With r2SCAN meta-GGA, we obtain for double perovskite TaScSr2O6 (P21/c) a crystallographic density D_x of 6.30 g/cc, an energy above the lowest-energy combination of other phases of -76 meV atom⁻¹ and a cohesive energy of 6.76 eV atom⁻¹.
With GGA-PBE, we obtain for Au2MgY2 (P4/mbm) an average volume per atom of 24 Å^3/atom.
Calculations on BiTl2NaF6 (Fm-3m) with r2SCAN meta-GGA yield a crystallographic density D_x of 6.99 g/cc, an energy above the lowest-energy combination of other phases of 45 meV atom⁻¹ and a cohesive energy of 3.65 eV atom⁻¹.
With r2SCAN meta-GGA, we obtain for Sr5Ba (Cmmm) a calculated VBM–CBM gap of 0.0 eV.
With r2SCAN meta-GGA, we obtain for LaKSe2 (P63/mmc) a clamped-ion permittivity ε_∞ computed with the r2SCAN functional of 4.84.
Calculations on CdSb8As (R3m) with r²SCAN+rVV10 yield a mean absorption cross section per unit volume of a small sphere in water at wavelengths from 700 to 1350 nm of 2.1 μm² per μm³ and a mean absorption cross section per unit volume of a small sphere in water at wavelengths from 400 to 700 nm of 8.2 μm² per μm³.
Calculations on PbNa (R-3m) with r²SCAN+rVV10 yield a crystallographic density D_x of 6.92 g/cc, an energy above the lowest-energy combination of other phases of 40 meV atom⁻¹, a cohesive energy of 2.33 eV atom⁻¹ and a density of states at the Fermi level of 0.10 per eV per atom.
Calculations on β-vanadia with r²SCAN+rVV10 yield a crystallographic density D_x of 3.93 g/cc and a cohesive energy of 5.86 eV atom⁻¹. In experiments on V2O5 (Pmmn), the cohesive energy is 5.6292 eV per atom (0 K). In experiments on V2O5 (orthorhombic, Pmmn), the density is 3.36 g/cm³.